formula; symmetry; system; theory; average DOS within approximately ±0.2 eV of the Fermi level [states/eV per atom]
tetragonal Pd3W; I4/mmm; (100) slab, film thickness 7.7 Å; TM; 0.761
IrRuSc2; -; slab model of the (110) surface, thickness: approx. 9 Å; BEEF-vdW; 0.844